First-principles data

1. oxidation of the Ge–Ge bond in the Ge model cluster GeH(OH)2-GeH3 by aqueous H2SO5, 3 extra explicit water molecules, etchant 1 M with components pre-complexed, non-lowest alternative, multi-step oxidation: ωB97M-V/SMD//B3LYP-D4 (remark: this method missed its lab check; probably too high, as this functional overestimates saddles with a long O-O bond; ωB97M-V's barriers for Ge and SiGe are far above those from measured etch rates) Gibbs energy barrier at 25 °C (largest rise from the reactants or any minimum reached first) 100.0 kJ/mol
2. breaking of the germanium–silicon bond of GeH2(OH)-SiH3, a cluster mimicking SiGe, by the F⁻ anion with the NH4⁺ cation in water, reactants plus 3 explicit H2O, preformed etchant complex conc. 1 M, associative mechanism: ωB97M-V/SMD//B3LYP-D4 (remark: this method missed its lab check; ωB97M-V's barriers for Ge and SiGe are far above those from measured etch rates) Gibbs energy barrier at 25 °C (largest rise from the reactants or any minimum reached first) 135.0 kJ/mol, log10 of the Eyring rate per bond in s⁻¹ (25 °C, 1 mol/L of preassociated etchant) -10.9
3. Si-Si bond oxidation in an aqueous medium with HO2⁻ as the oxidant (silicon represented by a SiHF2-SiH3 cluster), 3 further explicit waters, etchant at 1 mol/L, a second alternative to the lowest path found, multistep oxidation: PBE0-D3(BJ)/SMD//B3LYP-D4 (remark: this method missed its lab check; rough, as a constrained structure stands in for a saddle) Gibbs energy barrier at 25 °C (largest rise from the reactants or any minimum reached first) 27.2 kJ/mol
4. the aqueous cleavage of the B-O bond of B(OH)2-OSi(OH)3 (a cluster model of borosilicate glass) by HF, 1 further explicit water, etchant at 1 mol/L, an alternative to the lowest path found, associative path: DLPNO-CCSD(T)/CBS//B3LYP-D4 plus ωB97M-V/SMD solvation (remark: this method missed its lab check) Gibbs energy barrier at 25 °C (largest rise from the reactants or any minimum reached first) 80.0 kJ/mol
5. scission of the Sn-O bond of Sn(OH)3-OGa(OH)2(H2O) by H3PO4 in aqueous medium, with Sn(OH)3-OGa(OH)2(H2O) a cluster model of an oxide of In, Ga, Zn or Sn such as IGZO or ITO, plus 3 explicit H2O, etchant conc. 1 M, route beginning with attachment of the incoming group to the metal: ωB97M-V/SMD//B3LYP-D4 (remark: this method missed its lab check; a lower path may exist; the metal has fewer neighbors than in many solids, so may react far more easily than its film; the metal may hold too few waters; ωB97M-V's barriers on metals are below measured ones; forms with a further bridge, which can be much lower, were left out) Gibbs energy barrier at 25 °C (largest rise from the reactants or any minimum reached first) 68.2 kJ/mol, log10 of the Eyring rate per bond in s⁻¹ (25 °C, 1 mol/L of etchant) 0.8
6. cleavage of the Si–H bond in SiH(SiH3)(OH)-H (Si cluster model) by aqueous HF2⁻, explicit solvation by 3 further H2O, 1 mol dm⁻³ etchant, by an associative mechanism: LC-ωPBE-D3(BJ)/SMD//B3LYP-D4 (remark: this method missed its lab check) Gibbs energy barrier at 25 °C (largest rise from the reactants or any minimum reached first) 61.0 kJ/mol, log10 of the Eyring rate per bond in s⁻¹ (25 °C, 1 mol/L of etchant) 2.1
7. NH2O⁻-induced rupture of the Si–H bond of Si(OH)3-H in aqueous media, explicit solvation by 3 further H2O, 1 mol dm⁻³ etchant, by an associative mechanism: r2SCAN-D4/SMD//B3LYP-D4 (remark: this method missed its lab check) Gibbs energy barrier at 25 °C (largest rise from the reactants or any minimum reached first) 64.3 kJ/mol, log10 of the Eyring rate per bond in s⁻¹ (25 °C, 1 mol/L of etchant) 1.5
8. aqueous-phase hydrolysis of the Zr-O linkage by H3O⁺ in the Zr(OH)3-OZr(OH)3 cluster representing ZrO2, with 4 extra water molecules treated explicitly, 1 mol L⁻¹ etchant, via hydrolysis: ωB97M-V/SMD//B3LYP-D4 (remark: this method missed its lab check; the metal has fewer neighbors than in many solids, so may react far more easily than its film; the metal may hold too few waters; ωB97M-V's barriers on metals are below measured ones; forms with a further bridge, which can be much lower, were left out) Gibbs energy barrier at 25 °C (largest rise from the reactants or any minimum reached first) 55.1 kJ/mol, log10 of the Eyring rate per bond in s⁻¹ (25 °C, 1 mol/L of etchant) 3.1
9. attack of HF2⁻ on Si(CH2Cl)(CH3)2-OSiH3 (a cluster representing a silylated oxide or low-κ dielectric film) that breaks the Si–O bond in water, explicit solvation by 3 further H2O, 1 mol dm⁻³ etchant, by an associative mechanism: ωB97M-V/C-PCM//B3LYP-D4 (remark: this method missed its lab check) Gibbs energy barrier at 25 °C (largest rise from the reactants or any minimum reached first) 81.1 kJ/mol, log10 of the Eyring rate per bond in s⁻¹ (25 °C, 1 mol/L of etchant) -1.4
10. Si-O bond breaking by HF(aq) in SiO2 modeled as a Si(OH)3-OSi(OH)3 cluster, explicit solvation by 2 further H2O, 1 mol dm⁻³ etchant, associative mechanism as an alternative to the lowest route found: LC-ωPBE-D3(BJ)/SMD//B3LYP-D4 (remark: this method missed its lab check) Gibbs energy barrier at 25 °C (largest rise from the reactants or any minimum reached first) 69.6 kJ/mol
11. the aqueous cleavage of the Ge-Si bond of GeH2(OH)-SiH3 (a cluster model of SiGe) by water (helped by H3PO4), 3 further explicit waters, etchant at 1 mol/L, an alternative to the lowest path found, direct path with no adduct: LC-ωPBE-D3(BJ)/SMD//B3LYP-D4 (remark: this method missed its lab check; ωB97M-V's barriers for Ge and SiGe are far above those from measured etch rates) Gibbs energy barrier at 25 °C (largest rise from the reactants or any minimum reached first) 188.2 kJ/mol
12. aqueous cleavage of the Si-Si bond of SiH(OSiH3)2-SiH3 (a cluster model of silicon's native oxide) by OH⁻ with N(CH3)4⁺, reactants plus 3 explicit H2O, preformed etchant complex conc. 1 M, associative mechanism: r2SCAN-D4/SMD//B3LYP-D4 (remark: this method missed its lab check) Gibbs energy barrier at 25 °C (largest rise from the reactants or any minimum reached first) 27.8 kJ/mol, log10 of the Eyring rate per bond in s⁻¹ (25 °C, 1 mol/L of preassociated etchant) 7.9
13. the aqueous oxidation of the Si-Si bond of SiH(SiH3)F-SiH3 (a cluster model of silicon) by H2O2 with NH3, 3 further explicit waters, etchant at 1 mol/L, its parts already together, multistep oxidation: LC-ωPBE-D3(BJ)/SMD//B3LYP-D4 (remark: this method missed its lab check) Gibbs energy barrier at 25 °C (largest rise from the reactants or any minimum reached first) 57.9 kJ/mol, log10 of the Eyring rate per bond in s⁻¹ (25 °C, 1 mol/L of preassociated etchant) 2.6
14. hydrolysis of the W–O bond in the WO3 cluster model WO2(OH)-OWO2OH by H2O in aqueous solution, 1 extra explicit H2O, pure water, hydrolysis: LC-ωPBE-D3(BJ)/SMD//B3LYP-D4 (remark: this method missed its lab check; the metal has fewer neighbors than in many solids, so may react far more easily than its film; the metal may hold too few waters; ωB97M-V's barriers on metals are below measured ones; forms with a further bridge, which can be much lower, were left out) Gibbs energy barrier at 25 °C (largest rise from the reactants or any minimum reached first) 36.9 kJ/mol, log10 of the Eyring rate per bond in s⁻¹ (25 °C, in pure water) 6.3
15. Ge-Ge bond cleavage in GeH2(GeH3)-GeH3 (a cluster model of germanium) by OH⁻ in aqueous solution, 2 more waters included explicitly, 1 mol dm⁻³ etchant, proceeds directly with no adduct: PBE0-D3(BJ)/SMD//B3LYP-D4 (remark: this method missed its lab check; ωB97M-V's barriers for Ge and SiGe are far above those from measured etch rates) Gibbs energy barrier at 25 °C (largest rise from the reactants or any minimum reached first) 94.1 kJ/mol, log10 of the Eyring rate per bond in s⁻¹ (25 °C, 1 mol/L of etchant) -3.7
16. the aqueous cleavage of the Si-O bond of Si(CH2CH2CF3)(OH)2-OSiH3 (a cluster model of a low-k film or a silane's monolayer) by H3PO4, 3 further explicit waters, etchant at 1 mol/L, associative path: ωB97M-V/SMD//B3LYP-D4 (remark: this method missed its lab check; a lower path may exist) Gibbs energy barrier at 25 °C (largest rise from the reactants or any minimum reached first) 78.0 kJ/mol, log10 of the Eyring rate per bond in s⁻¹ (25 °C, 1 mol/L of etchant) -0.9, log10 of the second-order Eyring rate constant per bond in L mol⁻¹ s⁻¹ (25 °C, dilute limit) -0.9
17. reaction of Si(NHSiH3)2(OH)-NHSiH3 (cluster model of silicon nitride) with acetic acid in water that cleaves the Si-N bond, explicit solvation by 3 further H2O, 1 mol dm⁻³ etchant, by an associative mechanism: LC-ωPBE-D3(BJ)/SMD//B3LYP-D4 (remark: this method missed its lab check; ωB97M-V's Si-N barriers are far below those from measured etch rates) Gibbs energy barrier at 25 °C (largest rise from the reactants or any minimum reached first) 56.8 kJ/mol, log10 of the Eyring rate per bond in s⁻¹ (25 °C, 1 mol/L of etchant) 2.8
18. Hf-O bond breaking by H3PO4(aq) in HfO2 modeled as a Hf(OH)3-OHf(OH)3 cluster, plus 2 explicit H2O, etchant conc. 1 M, route beginning with attachment of the incoming group to the metal: LC-ωPBE-D3(BJ)/SMD//B3LYP-D4 (remark: this method missed its lab check; the metal has fewer neighbors than in many solids, so may react far more easily than its film; the metal may hold too few waters; ωB97M-V's barriers on metals are below measured ones; forms with a further bridge, which can be much lower, were left out) Gibbs energy barrier at 25 °C (largest rise from the reactants or any minimum reached first) 50.5 kJ/mol, log10 of the Eyring rate per bond in s⁻¹ (25 °C, 1 mol/L of etchant) 3.9
19. the aqueous cleavage of the Ge-Si bond of Ge(SiH3)(OH)2-SiH3 (a cluster model of SiGe) by OH⁻, 2 further explicit waters, etchant at 1 mol/L, an alternative to the lowest path found, associative path: ωB97M-V/SMD//B3LYP-D4 (remark: this method missed its lab check; ωB97M-V's barriers for Ge and SiGe are far above those from measured etch rates) Gibbs energy barrier at 25 °C (largest rise from the reactants or any minimum reached first) 66.0 kJ/mol
20. aqueous cleavage of the Si-Ge bond of Si(OH)-Ge at a corner of a ten-atom cage cut from silicon and capped with H, as on a (111) face, with Si elsewhere (a cluster model of SiGe) by HF, explicit solvation by 3 further H2O, 1 mol dm⁻³ etchant, by an associative mechanism: PBE0-D3(BJ)/SMD//B3LYP-D4 (remark: this method missed its lab check; rough, as its top isn't a saddle; ωB97M-V's barriers for Ge and SiGe are far above those from measured etch rates) Gibbs energy barrier at 25 °C (largest rise from the reactants or any minimum reached first) 70.4 kJ/mol, log10 of the Eyring rate per bond in s⁻¹ (25 °C, 1 mol/L of etchant) 0.5
21. Si-Si bond oxidation in an aqueous medium with ClO⁻ as the oxidant (silicon represented by a SiF3-SiH3 cluster), microsolvated by 3 additional H2O, c(etchant) = 1 mol/L, oxidation in multiple steps: LC-ωPBE-D3(BJ)/SMD//B3LYP-D4 (remark: this method missed its lab check; only the oxidant's O transfer was searched, and its Cl transfer may be much faster) Gibbs energy barrier at 25 °C (largest rise from the reactants or any minimum reached first) 64.6 kJ/mol, log10 of the Eyring rate per bond in s⁻¹ (25 °C, 1 mol/L of etchant) 1.5
22. the aqueous cleavage of the Si-O bond of Si(OH)3-OAl(OH)2(H2O) (a cluster model of a silicate of Al) by water (helped by H3PO4), 3 further explicit waters, etchant at 1 mol/L, an alternative to the lowest path found, associative path: ωB97M-V/SMD//B3LYP-D4 (remark: this method missed its lab check; the metal has fewer neighbors than in many solids, so may react far more easily than its film; the metal may hold too few waters; forms with a further bridge, which can be much lower, were left out) Gibbs energy barrier at 25 °C (largest rise from the reactants or any minimum reached first) 86.8 kJ/mol
23. aqueous oxidation of the Ge-H bond of Ge(GeH3)3-H (a cluster model of germanium) by H2O2 with F⁻, 3 extra waters included explicitly, relative to the preassociated etchant at 1 M, single-step oxidation path: LC-ωPBE-D3(BJ)/SMD//B3LYP-D4 (remark: this method missed its lab check; B3LYP-D4 and ωB97M-V disagree, so the saddle may be misplaced; ωB97M-V's barriers for Ge and SiGe are far above those from measured etch rates) Gibbs energy barrier at 25 °C (largest rise from the reactants or any minimum reached first) 179.1 kJ/mol, log10 of the Eyring rate per bond in s⁻¹ (25 °C, 1 mol/L of preassociated etchant) -18.6
24. aqueous oxidation of the Ge-Ge bond of Ge(OH)2-Ge on an edge of a ten-atom cage cut from germanium and capped with H, as on a (100) face (a cluster model of germanium) by HO2⁻, microsolvated by 3 additional H2O, c(etchant) = 1 mol/L, oxidation in multiple steps: LC-ωPBE-D3(BJ)/SMD//B3LYP-D4 (remark: this method missed its lab check; ωB97M-V's barriers for Ge and SiGe are far above those from measured etch rates) Gibbs energy barrier at 25 °C (largest rise from the reactants or any minimum reached first) 94.0 kJ/mol, log10 of the Eyring rate per bond in s⁻¹ (25 °C, 1 mol/L of etchant) -3.7
25. Si–O bond scission in aqueous SiH(GeH3)2-OH, a molecular model of SiGe, by H2O with the aid of H3PO4, explicit solvation by 3 further H2O, 1 mol dm⁻³ etchant, by an associative mechanism: r2SCAN-D4/SMD//B3LYP-D4 (remark: this method missed its lab check) Gibbs energy barrier at 25 °C (largest rise from the reactants or any minimum reached first) 70.0 kJ/mol, log10 of the Eyring rate per bond in s⁻¹ (25 °C, 1 mol/L of etchant) 0.5
26. Si-Cl bond scission by H3PO4 in the halogen-etched Si model cluster Si(SiH3)3-Cl in water, explicit solvation by 3 further H2O, 1 mol dm⁻³ etchant, by an associative mechanism: LC-ωPBE-D3(BJ)/SMD//B3LYP-D4 (remark: this method missed its lab check; rough, as its top isn't a saddle) Gibbs energy barrier at 25 °C (largest rise from the reactants or any minimum reached first) 53.0 kJ/mol, log10 of the Eyring rate per bond in s⁻¹ (25 °C, 1 mol/L of etchant) 3.5
27. Ge–Ge scission by HF in aqueous media (germanium modeled as the Ge(GeH3)(OH)2–GeH3 cluster), explicit solvation by 6 further H2O, 1 mol dm⁻³ etchant, by an associative mechanism: ωB97M-V/SMD//B3LYP-D4 (remark: this method missed its lab check; ωB97M-V's barriers for Ge and SiGe are far above those from measured etch rates) Gibbs energy barrier at 25 °C (largest rise from the reactants or any minimum reached first) 125.0 kJ/mol, log10 of the Eyring rate per bond in s⁻¹ (25 °C, 1 mol/L of etchant) -9.1, log10 of the second-order Eyring rate constant per bond in L mol⁻¹ s⁻¹ (25 °C, dilute limit) -9.1
28. splitting of the B(OH)2-OSi(OH)3 cluster (borosilicate glass model) at its B-O linkage by F⁻ in aqueous medium, with 1 more explicit water and 1 M etchant, adduct-forming associative path: ωB97M-V/C-PCM//B3LYP-D4 (remark: this method missed its lab check; with so few waters the barrier may be far off) Gibbs energy barrier at 25 °C (largest rise from the reactants or any minimum reached first) 83.3 kJ/mol, log10 of the Eyring rate per bond in s⁻¹ (25 °C, 1 mol/L of etchant) -1.8
29. aqueous cleavage of the Ge-H bond of GeH2(GeH3)-H (a cluster model of germanium) by F⁻ with NH4⁺, direct mechanism with no adduct intermediate, 3 additional explicit waters, preformed etchant complex at 1 mol/L: LC-ωPBE-D3(BJ)/SMD//B3LYP-D4 (remark: this method missed its lab check; ωB97M-V's barriers for Ge and SiGe are far above those from measured etch rates) Gibbs energy barrier at 25 °C (largest rise from the reactants or any minimum reached first) 153.0 kJ/mol, log10 of the Eyring rate per bond in s⁻¹ (25 °C, 1 mol/L of preassociated etchant) -14.0
30. Si–N bond-breaking reaction between H2PO4⁻ and a cluster mimicking silicon nitride (Si(NHSiH3)(NH2)2-NH2) under aqueous conditions, explicit solvation by 3 further H2O, 1 mol dm⁻³ etchant, by an associative mechanism: LC-ωPBE-D3(BJ)/SMD//B3LYP-D4 (remark: this method missed its lab check; ωB97M-V's Si-N barriers are far below those from measured etch rates) Gibbs energy barrier at 25 °C (largest rise from the reactants or any minimum reached first) 23.1 kJ/mol, log10 of the Eyring rate per bond in s⁻¹ (25 °C, 1 mol/L of etchant) 8.7
31. Si-O bond breaking by HF(aq) in SiO2 modeled as a Si(OH)2F-OSiH3 cluster, explicit solvation by 6 further H2O, 1 mol dm⁻³ etchant, associative mechanism as an alternative to the lowest route found: PBE0-D3(BJ)/SMD//B3LYP-D4 (remark: this method missed its lab check) Gibbs energy barrier at 25 °C (largest rise from the reactants or any minimum reached first) 42.5 kJ/mol
32. Si–Si bond cleavage by water in the Si cluster model SiF3-Si(OH)3 in the aqueous phase, 3 additional explicit water molecules, pure water, associative mechanism: PBE0-D3(BJ)/SMD//B3LYP-D4 (remark: this method missed its lab check) Gibbs energy barrier at 25 °C (largest rise from the reactants or any minimum reached first) 93.2 kJ/mol, log10 of the Eyring rate per bond in s⁻¹ (25 °C, in pure water) -3.5